Computed values

1. hydroxylated m-HfO₂(1̄11) slab with 2.3 singly coordinated and 2.3 bridge-bonded OH groups per nm² of surface, surface O atom (bonded to 3 Hf; 1.7 Å below the surface's top heavy atom; one of 3 alike): r2SCAN+rVV10 smallest bonded O–Hf distance 2.07 angstrom, longest O–Hf bond length 2.15 angstrom